HSE gives Mg6BiSbN in F-43m, #216 (+1% biaxial strain parallel to (001)) a density of states N(E) averaged over approximately E_F ± 0.2 eV of 0.344 states/eV per atom.
GGA-PBEsol gives copper germanide (Cu5Ge) in R32, #155 (uniaxial strain ∥ [11-20]: +1.5%, transverse dimensions constant) a density of states N(E) averaged over approximately E_F ± 0.2 eV of 0.285 states/eV per atom, a strain energy per atom of 1.829 meV per atom and a σ (uniaxial, tension positive) of 3.168 GPa.
MGGAC predicts that ErZrBi in P4/nmm (remark: doubtful) has a density of states N(E) averaged over approximately E_F ± 0.2 eV of 2.164 states/eV per atom.
r²SCAN+SOC gives PuGa intermetallic in Pm-3m, #221 a density of states N(E) averaged over approximately E_F ± 0.2 eV of 2.315 states/eV per atom, a largest atomic spin magnetic moment of 5.081 μ_B and a maximum absolute m_orb over all atomic sites of 1.489 μ_B.
r²SCAN predicts that niobium vanadium germanide (NbV2Ge6) in C222, #21 (-2.25% biaxial strain parallel to (010)) has a density of states N(E) averaged over approximately E_F ± 0.2 eV of 0.488 states/eV per atom, a strain energy per atom of 19.11 meV per atom and a mean in-plane normal stress in the tension-positive convention of -9.127 GPa.
GAM predicts that TiWCo3 intermetallic in Cc, #9 has a density of states N(E) averaged over approximately E_F ± 0.2 eV of 0.970 states/eV per atom.
HSE gives Mn3Pt intermetallic in Pm-3n, #223 (remark: not the ground state) a density of states N(E) averaged over approximately E_F ± 0.2 eV of 0.380 states/eV per atom, a spin polarization near E_F of -38.30 %, a polycrystalline shear modulus in the Voigt-Reuss-Hill approximation of 30.62 GPa, a Hill-averaged Young's modulus of 83.51 GPa, a second-order elastic constant C11 of 208.5 GPa and a second-order elastic constant C12 of 49.03 GPa.
rev-vdW-DF2 gives Ta2MoSe2Te4 in P3m1, #156 a density of states N(E) averaged over approximately E_F ± 0.2 eV of 0.827 states/eV per atom.
HSE gives Mn3FePdNi3 in P4mm a density of states N(E) averaged over approximately E_F ± 0.2 eV of 0.181 states/eV per atom, a spin polarization near E_F of 18.95 % and a largest atomic spin magnetic moment of 4.093 μ_B.
HISS predicts that Al (aluminium) in Fm-3m, #225 (strained +3.38% in shear between [001] and [110]) has a density of states N(E) averaged over approximately E_F ± 0.2 eV of 0.320 states/eV per atom and an average electron speed at the Fermi level of 16.79 10⁵ m/s.
r²SCAN predicts that molybdenum aluminum germanide (MoAlGe) in I4mm, #107 has a density of states N(E) averaged over approximately E_F ± 0.2 eV of 0.594 states/eV per atom and an average electron speed at the Fermi level of 3.126 10⁵ m/s.
HSE gives InBi (indium monobismuthide) in Fm-3m, #225 a density of states N(E) averaged over approximately E_F ± 0.2 eV of 0.573 states/eV per atom and an average electron speed at the Fermi level of 12.03 10⁵ m/s.